First-principles data

| Formula | Symmetry | System | Functional | Remark | Valence band maximum below the vacuum level [eV] |
|---|---|---|---|---|---|
| ordered In₀.₇₅Ga₀.₂₅Se₀.₇₅S₀.₂₅ | Pmc2₁ | nanosheet, 1 layer | r2SCAN+D4 | doubtful | 6.30 |
| Na₃H₂I | - | (100)-oriented slab, about 9 Å thick (on the ordered crystal's own axes), with Rb for the outermost Na | HISS | - | 4.51 |